Computed values

formula & symmetry & system & method & remark & hole effective mass mh* harmonically averaged over directions [m_e] \\
\hline
InGaO₃ & Cm, #8 & +2% [010] uniaxial strain & GGA-PBE & doubtful & 0.760 \\